Simulation summary

wurtzite CdS [P63mc]; DFT-LDA (remark: doubtful: it includes the strain energy of another functional's geometry); energy relative to zinc blende -0.68 meV atom⁻¹